We ran WC on trigonal BiZnSrH (space group P3m1, trigonal) and found that its theoretical widest gap near the Fermi level is 0.402 eV and its theoretical gap between filled and empty levels is 0.402 eV.
We ran r2SCAN+D4 on a monoclinic Bi2AgS3F(010) slab (space group P21/m, monoclinic) (9.8 Å film) and found that its theoretical band gap is 1.38 eV.
When a Cr-on-Mn substitution in tetragonal Fe7Mn (space group I4/mmm, tetragonal) (1 in 4) is calculated with PBEsol+DMFT, the largest lasting moment of a d shell in the paramagnet is 2.430 μB and the largest instantaneous moment of a d shell is 2.967 μB.
When a rhombohedral AlFe3Ge(10-11) slab (space group R-3m, rhombohedral) (4.2 Å film) is calculated with r2SCAN, the net moment is 1.55 μB per atom.
We ran vdW-DF3-opt2 on a Nb-on-W substitution (next to 8 W) in tetragonal W5Ta4 (space group I4/mmm, tetragonal) (1 in 15) (remark: doubtful: it includes the strain energy of another functional's geometry) and found that its substitution energy is 0.06 eV.
When tetragonal Zn4IrY5 (space group P4/mmm, tetragonal) is calculated with SevenNet-l3i5 (machine-learned potential), the elastic constant C44 is 29.65 GPa, the Poisson's ratio (Hill average) is 0.338, the longitudinal speed of sound in a polycrystal is 3.917 km/s, the transverse speed of sound in a polycrystal is 1.939 km/s and the elastic Debye temperature is 229.8 K.
When orthorhombic GaAl2In2P3S3 (space group Pmm2, orthorhombic) is calculated with r2SCAN, the volume is 23.2 Å³ per atom.
We ran B3LYP on a Cl-on-S substitution in monoclinic ordered CuAlS0.5Te1.5 (space group C2, monoclinic) (1 in 4) and found that its theoretical widest gap near the Fermi level is 1.535 eV and its theoretical gap between filled and empty levels is 0.000 eV.
We ran HISS on orthorhombic ordered Mg0.4Cd0.2Zn0.4Se (space group Imm2, orthorhombic) and found that its theoretical smallest direct gap is 2.813 eV and its hole mass (harmonic mean over directions) is 0.552 m_e.
We ran HSE06 on a Cl-on-S substitution in rhombohedral VNa3O3S (space group R3c, rhombohedral) (1 in 4) and found that its theoretical widest gap near the Fermi level is 2.214 eV, its theoretical gap between filled and empty levels is 2.074 eV, its net spin moment of the cell is 1 μB and its largest spin moment on one atom is 0.894 μB.
When triclinic TiTeSe4O12 (space group P-1, triclinic) is calculated with HSE06, the theoretical band gap is 3.03 eV.
We ran r2SCAN on Si substituting for Ga in Ca5GaGe2 (space group I4/mcm) (1 in 4) and found that its lattice constant a is 7.741 Å, its lattice constant c is 14.89 Å, its mean distance from the doped site to its 8 nearest neighbours is 3.246 Å and its change in volume per atom is -0.818 %.
When a neutral vacancy on the Ti sublattice in orthorhombic Rh5Ti2Si (space group Pbam, orthorhombic) (32-atom cell, from the pure elements) is calculated with HSE06 (remark: doubtful: it includes the strain energy of another functional's geometry), the defect formation energy is 4.49 eV.
When a Co-on-Ag substitution (site 1 of 2) in tetragonal Ag2BeSiSe4 (space group I-4, tetragonal) (1 in 10) is calculated with HSE06 (remark: doubtful), the theoretical widest gap near the Fermi level is 1.302 eV.
When hexagonal Fr3As (space group P63/mmc, hexagonal) is calculated with r2SCAN+D3(BJ)+SOC (remark: doubtful: it includes the strain energy of another functional's geometry), the energy of formation is -0.36 eV per atom.
We ran EV93 on a hexagonal Nb2ScB6(10-10) slab (space group P6/mmm, hexagonal) (18.6 Å film) and found that its work function is 4.42 eV.
We ran LDA on tetragonal Sn3AgAu4Sr2 (space group P-4m2, tetragonal) and found that its density of states within about 0.4 eV of the Fermi level is 0.398 states/eV per atom.
We ran HSE06 on an Al-on-In substitution (4-fold site) in tetragonal SnIn2CuAu2 (space group P-4m2, tetragonal) (1 in 8) (remark: doubtful: it includes the strain energy of another functional's geometry) and found that its substitution energy is -0.19 eV.
We ran PBEsol on a tetragonal barium yttrium tantalate(100) slab (space group I4/m, tetragonal) (8.9 Å film) and found that its ionization potential is 5.59 eV.
We ran LDA on monoclinic NiHf2Ge2 (space group C2/m, monoclinic) and found that its density of states within about 0.2 eV of the Fermi level is 0.508 states/eV per atom.
We ran r2SCAN on a Hf-on-Ti substitution (site 1 of 2) in trigonal Ti2Si2MoC5 (space group P3m1, trigonal) (1 in 8) and found that its substitution energy is 0.08 eV.
We ran HSE06 on the (100) surface of NaAlI4 (space group I-4) (10.7 Å film) and found that its surface energy is 0.02 J/m².
We ran HSE06 on the (010) surface of Pb3SnSe2Te2 (space group Cm) (6.6 Å film) and found that its ionization potential is 4.70 eV.
We ran r2SCAN on a Sc-on-Y substitution in rhombohedral GaY2Te (space group R-3m, rhombohedral) (1 in 14) and found that its density of states within about 0.4 eV of the Fermi level is 0.433 states/eV per atom.
We ran r2SCAN on monoclinic Mo2TiSi2Ge4 (space group C2, monoclinic) and found that its density of states within about 0.4 eV of the Fermi level is 0.369 states/eV per atom and its energy of mixing from TiMo2Ge6 and TiMo2Si6 in the C222 structure is 25.86 meV/atom.
We ran r2SCAN on orthorhombic Al2NiLu (space group Cmcm, orthorhombic) and found that its energy of formation is -0.69 eV per atom.
When an In-on-Cu substitution in tetragonal AlCuPt2 (space group P4/mmm, tetragonal) (1 in 8) is calculated with HSE06, the substitution energy is 0.12 eV.
We ran BEEF-vdW on tetragonal Rb2TeBr4I2 (space group I4/m, tetragonal) and found that its theoretical smallest direct gap is 2.272 eV.
When orthorhombic ordered In0.5Al0.5N (space group Pna21, orthorhombic) is calculated with TPSS, the theoretical smallest direct gap is 1.622 eV. Experimentally, In0.5Al0.5N (alloy, wurtzite, P63mc) has an optical gap of 2.56 eV (film, sputtered on sapphire, degenerate n-type 10^20-10^21 cm-3, Burstein-Moss shifted).
When CdHg3Te4 (space group I-42m) is calculated with B3LYP, the theoretical band gap is 0.33 eV.
We ran r2SCAN on a neutral S-on-Ag antisite in AgFeS2 (space group I-42d) (40-atom cell, from the pure elements) and found that its defect formation energy is 1.71 eV.
We ran r2SCAN on a Fe-on-Nb substitution in Cu3Au-type Ir3Nb (1 in 8) and found that its density of states within about 0.4 eV of the Fermi level is 0.461 states/eV per atom, its spin polarisation near the Fermi level is 5.68 %, its net spin moment of the cell is 4.484 μB and its largest spin moment on one atom is 3.539 μB.